[vdW-DF2] rhombohedral TaZr₃Mo₃Al [No. 146]: density of states within about 0.2 eV of the Fermi level = 1.103 states/eV per atom
[PBEsol] MgLa3Y2 [P4/mmm]: density of states within about 0.2 eV of the Fermi level = 1.424 states/eV per atom
[AM05] orthorhombic RuPtO₄ [No. 65], +1.2% (001) biaxial strain: density of states within about 0.2 eV of the Fermi level = 0.638 states/eV per atom, energy relative to the unstrained cell = 3.192 meV/atom, mean in-plane stress, positive in tension = 4.437 GPa
[LDA] rock-salt TiN [No. 225], +1% (111) biaxial strain: density of states within about 0.2 eV of the Fermi level = 0.400 states/eV per atom, mean Fermi velocity = 7.274 10⁵ m/s, energy relative to the unstrained cell = 3.384 meV/atom, mean in-plane stress, positive in tension = 5.999 GPa
[optB86b-vdW+U] rhombohedral ordered SrGa₀.₅Al₀.₅ [No. 160]: density of states within about 0.2 eV of the Fermi level = 0.555 states/eV per atom
[PBEsol] Ni3Si [Pm-3m]: density of states within about 0.2 eV of the Fermi level = 0.555 states/eV per atom, mean Fermi velocity = 1.504 10⁵ m/s
[PBEsol] orthorhombic PtCu₃ [No. 47]: density of states within about 0.2 eV of the Fermi level = 0.359 states/eV per atom, mean Fermi velocity = 6.634 10⁵ m/s, shear modulus (Hill average) = 63.41 GPa, Young's modulus (Hill average) = 171.4 GPa, Poisson's ratio (Hill average) = 0.352, longitudinal speed of sound in a polycrystal = 4.631 km/s
[optB88-vdW] tetragonal Ir₂Ni₄In₂BC [No. 139]: density of states within about 0.2 eV of the Fermi level = 0.551 states/eV per atom
[HSEsol] orthorhombic Co₂N [No. 58]: density of states within about 0.2 eV of the Fermi level = 0.393 states/eV per atom
[WC] trigonal Ta₄CP₂N [No. 164]: density of states within about 0.2 eV of the Fermi level = 0.447 states/eV per atom
[mTASK] cubic TaCo [No. 221] (remark: not the ground state): density of states within about 0.2 eV of the Fermi level = 0.248 states/eV per atom, mean Fermi velocity = 4.955 10⁵ m/s, spin polarisation near the Fermi level = 30.44 %, largest spin moment on one atom = 1.807 μB
[LDA (VWN)] orthorhombic YNi₄Si [No. 65]: density of states within about 0.2 eV of the Fermi level = 0.599 states/eV per atom